Computed values

AuAsO<sub>4</sub> in C2/c, #15
functional: PBEsol+D3(BJ)
average electron effective mass: 1.95 m_0

Ti<sub>4</sub>Ga<sub>2</sub>CN in P-3m1, #164, substitutional Pb impurity at the Ti site (next to 3 C), 1/16 substitution
functional: HSEsol
DOS near E<sub>F</sub> (about ±0.4 eV): 0.302 states/eV per atom

MgSc2Ni in P4/mmm, (110) surface, 4.5 Å film
functional: DFT-HSE06
remark: doubtful: it includes the strain energy of another functional's geometry
surface energy γ: 1.13 J/m2

Pb<sub>2</sub>TiSnO<sub>6</sub> in P4/mmm, #123
functional: GAM
G<sub>H</sub>: 79.43 GPa
VRH Young's modulus: 202.2 GPa
elastic constant C<sub>11</sub>: 263.3 GPa
elastic constant C<sub>12</sub>: 85.94 GPa
elastic constant C<sub>13</sub>: 100.6 GPa
elastic constant C<sub>33</sub>: 235.9 GPa

SnGeSSe<sub>3</sub> in P2<sub>1</sub>/m, #11, 2D form, 2 monolayers
functional: HSE06+D3
CBM depth below vacuum: 5.41 eV

MgAu4CuAl2 in R-3m
functional: DFT-PBEsol
remark: without LO-TO splitting
highest-frequency Γ mode without LO–TO splitting: 279 cm^-1

NbMo<sub>8</sub> in I4/mmm, #139, neutral Nb-on-Mo antisite defect (next to 8 Mo), niobium-rich, 27 atoms/cell
functional: r²SCAN+rVV10
formation energy: -0.36 eV

La<sub>2</sub>Pd<sub>6</sub>P in R-3m, #166, (0001)-oriented surface, 22.6 Å slab
functional: DFT-PBEsol
surface energy γ: 1.13 J/m2

MgScHfFe in P4mm, (110) surface, 8.6 Å film
functional: mTASK
DOS near E<sub>F</sub> (about ±0.2 eV): 0.550 states/eV per atom

AcZn<sub>2</sub>PN<sub>4</sub> in I-42m, #121, neutral He interstitial, supercell size: 32 atoms, reference: pure elements
functional: DFT-r2SCAN
formation energy: 1.98 eV

Sc<sub>2</sub>SiSe in R-3m, #166, (11-20)-oriented surface, 3.8 Å slab
functional: vdW-DF2
calculated band-gap energy: 0.43 eV

Ca<sub>5</sub>As<sub>3</sub> in P6<sub>3</sub>/mcm, #193, substitutional Si impurity at the As site, 16.7% Si doping
functional: DFT-r2SCAN
DOS near E<sub>F</sub> (about ±0.4 eV): 0.226 states/eV per atom